Computed values

compound	case	method	remark	result
bond-cleaving attack of HF, accompanied by AcOH, on the Si–N bond of the Si3N4 cluster model Si(NHSiH3)3-NH2 in water	3 further explicit waters, etchant at 1 mol/L, its parts already together, associative path	PBE0-D3(BJ)/SMD//B3LYP-D4	this method missed its lab check; the change with temperature is unreliable; ωB97M-V's Si-N barriers are far below those from measured etch rates	log10 of the reaction rate per bond in 1/s from the Eyring equation at 80 °C with the preassociated etchant complex at 1 M 8.4
aqueous-phase Si–N bond cleavage by H2O, aided by ethylenediamine, in the SiN_x model cluster Si(NH2)2F-NHSiH3	3 further explicit waters, etchant at 1 mol/L, associative path	LC-ωPBE-D3(BJ)/SMD//B3LYP-D4	this method missed its lab check; the change with temperature is unreliable; probably overstates the barrier, as another protonated group would leave first; ωB97M-V's Si-N barriers are far below those from measured etch rates	base-10 logarithm of the per-bond Eyring rate in s⁻¹ at 80 °C and an etchant concentration of 1 mol L⁻¹ 4.1
aqueous cleavage of the Si-O bond of SiF2-O in the ring SiF2O(SiH2O)4 (a cluster model of SiO2) by water (helped by H3PO4)	3 further explicit waters, etchant at 1 mol/L, associative path	PBE0-D3(BJ)/SMD//B3LYP-D4	this method missed its lab check; the change with temperature is unreliable	base-10 logarithm of the per-bond Eyring rate in s⁻¹ at 80 °C and an etchant concentration of 1 mol L⁻¹ 2.4; base-10 logarithm of the per-bond Eyring rate in s⁻¹ at 160 °C and an etchant concentration of 1 mol L⁻¹ 2.1
Si cluster model Si(SiH3)3-H undergoing Si-H oxidation by aqueous HO2⁻	3 further explicit waters, etchant at 1 mol/L, multistep oxidation	DLPNO-CCSD(T)/CBS//B3LYP-D4 plus ωB97M-V/SMD solvation	this method missed its lab check; the change with temperature is unreliable	base-10 logarithm of the per-bond Eyring rate in s⁻¹ at 80 °C and an etchant concentration of 1 mol L⁻¹ 0.0
Ge–Ge bond rupture on OH⁻ attack in aqueous medium (germanium represented by the cluster Ge(OH)3–GeH3)	3 further explicit waters, etchant at 1 mol/L, associative path	LC-ωPBE-D3(BJ)/SMD//B3LYP-D4	this method missed its lab check; the change with temperature is unreliable; ωB97M-V's barriers for Ge and SiGe are far above those from measured etch rates	base-10 logarithm of the per-bond Eyring rate in s⁻¹ at 80 °C and an etchant concentration of 1 mol L⁻¹ -1.9
reaction of the SiGe model cluster GeH2(SiH3)-SiH3 with two molecules of HF in water that breaks the Ge–Si bond	3 further explicit waters, etchant at 1 mol/L, its parts already together, direct path with no adduct	r2SCAN-D4/SMD//B3LYP-D4	this method missed its lab check; the change with temperature is unreliable; ωB97M-V's barriers for Ge and SiGe are far above those from measured etch rates	log10 of the reaction rate per bond in 1/s from the Eyring equation at 80 °C with the preassociated etchant complex at 1 M -13.9
the aqueous cleavage of the Ga-O bond of Ga(OH)2(H2O)-OSi(OH)3 (a cluster model of a silicate of Ga) by OH⁻	3 further explicit waters, etchant at 1 mol/L, hydrolysis	r2SCAN-D4/SMD//B3LYP-D4	this method missed its lab check; the change with temperature is unreliable; the metal has fewer neighbors than in many solids, so may react far more easily than its film; the metal may hold too few waters; ωB97M-V's barriers on metals are below measured ones; forms with a further bridge, which can be much lower, were left out	base-10 logarithm of the per-bond Eyring rate in s⁻¹ at 80 °C and an etchant concentration of 1 mol L⁻¹ 5.5
Ga–P bond-breaking step in the wet etching of GaP (modeled by the Ga(OH)2(H2O)-PH2 cluster) by CH3COOH(aq)	3 further explicit waters, etchant at 1 mol/L, a path on which the metal first binds the new group	ωB97M-V/C-PCM//B3LYP-D4	this method missed its lab check; the change with temperature is unreliable; the metal has fewer neighbors than in many solids, so may react far more easily than its film; the metal may hold too few waters; ωB97M-V's barriers on metals are below measured ones	base-10 logarithm of the per-bond Eyring rate in s⁻¹ at 80 °C and an etchant concentration of 1 mol L⁻¹ 2.0
the aqueous cleavage of the Sn-O bond of Sn(OH)3-OSn(OH)2CH3 (a cluster model of a tin-oxo resist) by HF with H3O⁺	3 further explicit waters, etchant at 1 mol/L, its parts already together, a path on which the metal first binds the new group	ωB97M-V/C-PCM//B3LYP-D4	this method missed its lab check; the change with temperature is unreliable; the metal has fewer neighbors than in many solids, so may react far more easily than its film; the metal may hold too few waters; ωB97M-V's barriers on metals are below measured ones; forms with a further bridge, which can be much lower, were left out	log10 of the reaction rate per bond in 1/s from the Eyring equation at 80 °C with the preassociated etchant complex at 1 M 7.3
aqueous cleavage of the Si-O bond of Si(SiH3)3-OH (a cluster model of silicon) by HF2⁻	3 further explicit waters, etchant at 1 mol/L, associative path	ωB97M-V/C-PCM//B3LYP-D4	this method missed its lab check; the change with temperature is unreliable	base-10 logarithm of the per-bond Eyring rate in s⁻¹ at 80 °C and an etchant concentration of 1 mol L⁻¹ 3.3
aqueous reaction SiH3-OH + H3PO4 (Si-O bond cleavage)	3 further explicit waters, etchant at 1 mol/L, associative path	PBE0-D3(BJ)/SMD//B3LYP-D4	this method missed its lab check; the change with temperature is unreliable	base-10 logarithm of the per-bond Eyring rate in s⁻¹ at 80 °C and an etchant concentration of 1 mol L⁻¹ 3.3; base-10 logarithm of the per-bond Eyring rate in s⁻¹ at 160 °C and an etchant concentration of 1 mol L⁻¹ 3.4
the aqueous cleavage of the Ge-H bond of Ge(GeH3)2(OH)-H (a cluster model of germanium) by water	3 further explicit waters, in pure water, direct path with no adduct	LC-ωPBE-D3(BJ)/SMD//B3LYP-D4	this method missed its lab check; the change with temperature is unreliable; ωB97M-V's barriers for Ge and SiGe are far above those from measured etch rates	log10 of the Eyring rate constant per bond (s⁻¹) in pure water at 80 °C -12.3; log10 of the Eyring rate constant per bond (s⁻¹) in pure water at 160 °C -9.2
the aqueous cleavage of the Hf-N bond of Hf(NH2)3-NHHf(NH2)3 (a cluster model of a nitrogen-rich nitride of Hf) by F⁻	3 further explicit waters, etchant at 1 mol/L, a path on which the metal first binds the new group	PBE0-D3(BJ)/SMD//B3LYP-D4	this method missed its lab check; the change with temperature is unreliable; the metal has fewer neighbors than in many solids, so may react far more easily than its film; the metal may hold too few waters; ωB97M-V's barriers on metals are below measured ones; forms with a further bridge, which can be much lower, were left out	base-10 logarithm of the per-bond Eyring rate in s⁻¹ at 80 °C and an etchant concentration of 1 mol L⁻¹ 8.0
aqueous cleavage of the Si-O bond of Si(OSi(OH)3)F2-OSi(OH)3 (a cluster model of SiO2) by HF	3 further explicit waters, etchant at 1 mol/L, associative path	ωB97M-V/C-PCM//B3LYP-D4	this method missed its lab check; the change with temperature is unreliable	base-10 logarithm of the per-bond Eyring rate in s⁻¹ at 80 °C and an etchant concentration of 1 mol L⁻¹ 5.0
the aqueous cleavage of the Si-Si bond of SiH3-SiH3 (a cluster model of silicon) by water (helped by NH3)	3 further explicit waters, etchant at 1 mol/L, associative path	PBE0-D3(BJ)/SMD//B3LYP-D4	this method missed its lab check; the change with temperature is unreliable	base-10 logarithm of the per-bond Eyring rate in s⁻¹ at 80 °C and an etchant concentration of 1 mol L⁻¹ -0.6
HF-mediated Si–N bond breaking with H3O⁺ participation in the Si(NH2)3-NHSiH3 cluster model of SiN_x in aqueous media	3 further explicit waters, etchant at 1 mol/L, its parts already together, associative path	PBE0-D3(BJ)/SMD//B3LYP-D4	this method missed its lab check; the change with temperature is unreliable; probably overstates the barrier, as another protonated group would leave first; another path, with a much lower barrier, may be taken instead; ωB97M-V's Si-N barriers are far below those from measured etch rates	log10 of the reaction rate per bond in 1/s from the Eyring equation at 80 °C with the preassociated etchant complex at 1 M 4.5
hydrolytic Si–O bond scission in water for the SiH2(OSiH3)–OSiH3 cluster model of hydrogen silsesquioxane (HSQ)	3 further explicit waters, in pure water, associative path	r2SCAN-D4/SMD//B3LYP-D4	this method missed its lab check; the change with temperature is unreliable	log10 of the Eyring rate constant per bond (s⁻¹) in pure water at 80 °C 2.2; log10 of the Eyring rate constant per bond (s⁻¹) in pure water at 160 °C 2.6
aqueous cleavage of the Si-H bond of Si(OSiH3)(SiH3)2-H (a cluster model of silicon's native oxide) by water	3 further explicit waters, in pure water, associative path	DLPNO-CCSD(T)/CBS//B3LYP-D4 plus ωB97M-V/SMD solvation	this method missed its lab check; the change with temperature is unreliable	log10 of the Eyring rate constant per bond (s⁻¹) in pure water at 80 °C -5.0; log10 of the Eyring rate constant per bond (s⁻¹) in pure water at 160 °C -3.5
the aqueous oxidation of the Si-Si bond of SiH(SiH3)2-SiH3 (a cluster model of silicon) by H2O2 with HF	3 further explicit waters, etchant at 1 mol/L, its parts already together, multistep oxidation	LC-ωPBE-D3(BJ)/SMD//B3LYP-D4	this method missed its lab check; the change with temperature is unreliable	log10 of the reaction rate per bond in 1/s from the Eyring equation at 80 °C with the preassociated etchant complex at 1 M -9.6
Zn-O bond cleavage in Zn(OH)(H2O)2-OGa(OH)2(H2O) (a cluster model for In, Ga, Zn or Sn oxides such as IGZO or ITO) by HF2⁻ in aqueous solution	3 further explicit waters, etchant at 1 mol/L, a path on which the metal first binds the new group	r2SCAN-D4/SMD//B3LYP-D4	this method missed its lab check; the change with temperature is unreliable; the metal has fewer neighbors than in many solids, so may react far more easily than its film; the metal may hold too few waters; ωB97M-V's barriers on metals are below measured ones; forms with a further bridge, which can be much lower, were left out	base-10 logarithm of the per-bond Eyring rate in s⁻¹ at 80 °C and an etchant concentration of 1 mol L⁻¹ 10.9
the aqueous cleavage of the Ge-O bond of Ge(OH)2F-OGe(OH)3 (a cluster model of GeO2) by HF2⁻	3 further explicit waters, etchant at 1 mol/L, associative path	LC-ωPBE-D3(BJ)/SMD//B3LYP-D4	this method missed its lab check; the change with temperature is unreliable	base-10 logarithm of the per-bond Eyring rate in s⁻¹ at 80 °C and an etchant concentration of 1 mol L⁻¹ 7.5
the aqueous cleavage of the Si-H bond of Si(GeH3)2(SiH3)-H (a cluster model of SiGe) by water	3 further explicit waters, in pure water, associative path	r2SCAN-D4/SMD//B3LYP-D4	this method missed its lab check; the change with temperature is unreliable	log10 of the Eyring rate constant per bond (s⁻¹) in pure water at 80 °C -6.1; log10 of the Eyring rate constant per bond (s⁻¹) in pure water at 160 °C -4.2
cleavage of the In–P bond by HCl in water for the In(OH)2(H2O)-PH2 cluster model of InP	3 further explicit waters, etchant at 1 mol/L, its parts already together, a path on which the metal first binds the new group	ωB97M-V/C-PCM//B3LYP-D4	this method missed its lab check; the change with temperature is unreliable; the metal has fewer neighbors than in many solids, so may react far more easily than its film; the metal may hold too few waters; ωB97M-V's barriers on metals are below measured ones	log10 of the reaction rate per bond in 1/s from the Eyring equation at 80 °C with the preassociated etchant complex at 1 M -1.7
wet chemical oxidation of the Si-Ge bond in SiGe (cluster model SiH2(GeH3)-GeH3) by ClO⁻ in water	3 further explicit waters, etchant at 1 mol/L, multistep oxidation	LC-ωPBE-D3(BJ)/SMD//B3LYP-D4	this method missed its lab check; the change with temperature is unreliable; ωB97M-V's barriers for Ge and SiGe are far above those from measured etch rates	base-10 logarithm of the per-bond Eyring rate in s⁻¹ at 80 °C and an etchant concentration of 1 mol L⁻¹ -1.2
aqueous cleavage of the Si-Si bond of SiH2(OH)-SiH2CH3 (a cluster model of carbon-doped silicon) by water	3 further explicit waters, in pure water, direct path with no adduct	r2SCAN-D4/SMD//B3LYP-D4	this method missed its lab check; the change with temperature is unreliable	log10 of the Eyring rate constant per bond (s⁻¹) in pure water at 80 °C -7.1; log10 of the Eyring rate constant per bond (s⁻¹) in pure water at 160 °C -4.8
the aqueous cleavage of the Si-N bond of Si(NH2)3-N(SiH3)2 (a cluster model of silicon nitride) by F⁻ with NH4⁺	3 further explicit waters, etchant at 1 mol/L, its parts already together, associative path	PBE0-D3(BJ)/SMD//B3LYP-D4	this method missed its lab check; the change with temperature is unreliable; probably overstates the barrier, as another protonated group would leave first; ωB97M-V's Si-N barriers are far below those from measured etch rates	log10 of the reaction rate per bond in 1/s from the Eyring equation at 80 °C with the preassociated etchant complex at 1 M 2.7
aqueous cleavage of the Si-Cl bond of Si(OSiH3)2(OH)-Cl (a cluster model of SiO2 with leftover Cl) by F⁻	3 further explicit waters, etchant at 1 mol/L, associative path	ωB97M-V/C-PCM//B3LYP-D4	this method missed its lab check; the change with temperature is unreliable	base-10 logarithm of the per-bond Eyring rate in s⁻¹ at 80 °C and an etchant concentration of 1 mol L⁻¹ 8.3
the aqueous cleavage of the Si-O bond of Si(C2H5)(OH)2-OSiH3 (a cluster model of a low-k film or a silane's monolayer) by HF2⁻	3 further explicit waters, etchant at 1 mol/L, associative path	r2SCAN-D4/SMD//B3LYP-D4	this method missed its lab check; the change with temperature is unreliable; a lower path may exist	base-10 logarithm of the per-bond Eyring rate in s⁻¹ at 80 °C and an etchant concentration of 1 mol L⁻¹ 2.8
the aqueous cleavage of the Si-O bond of Si(OSiH3)2Cl-OSiH3 (a cluster model of SiO2) by water	3 further explicit waters, in pure water, associative path	PBE0-D3(BJ)/SMD//B3LYP-D4	this method missed its lab check; the change with temperature is unreliable	log10 of the Eyring rate constant per bond (s⁻¹) in pure water at 80 °C 1.7; log10 of the Eyring rate constant per bond (s⁻¹) in pure water at 160 °C 2.0
aqueous cleavage of the Si-O bond of SiH(SiH3)2-OH (a cluster model of silicon) by HF with H3O⁺	3 further explicit waters, etchant at 1 mol/L, its parts already together, associative path	DLPNO-CCSD(T)/CBS//B3LYP-D4 plus ωB97M-V/SMD solvation	this method missed its lab check; the change with temperature is unreliable	log10 of the reaction rate per bond in 1/s from the Eyring equation at 80 °C with the preassociated etchant complex at 1 M 3.5
cleavage of the Si-N bond in SiF3-NHSiH3 (a Si3N4 model cluster) by aqueous F⁻	3 further explicit waters, etchant at 1 mol/L, associative path	DLPNO-CCSD(T)/CBS//B3LYP-D4 plus ωB97M-V/SMD solvation	this method missed its lab check; the change with temperature is unreliable; ωB97M-V's Si-N barriers are far below those from measured etch rates	base-10 logarithm of the per-bond Eyring rate in s⁻¹ at 80 °C and an etchant concentration of 1 mol L⁻¹ 3.9
aqueous Si-Sn oxidation by CH3CO3H (SiGeSn cluster model: SiF3-SnH3)	3 further explicit waters, etchant at 1 mol/L, multistep oxidation	PBE0-D3(BJ)/SMD//B3LYP-D4	this method missed its lab check; the change with temperature is unreliable	base-10 logarithm of the per-bond Eyring rate in s⁻¹ at 80 °C and an etchant concentration of 1 mol L⁻¹ 6.2